Compound	Case	Theory	Quadrupole coupling constant e²qQ/h of ⁴³Ca [MHz]	Voronoi atomic spin population ρ [electrons]
alpha-GaN	defect pair of Ca substituting for Ga and Ca substituting for Ga, charge -1, spin 1/2, about Cs symmetry, nucleus: Ca with 4 N at 2.20 to 2.24 Å, part of the defect, 2.24 Å from the atom with the most spin	PBEsol on HSE06 geometries	-2.46	0.034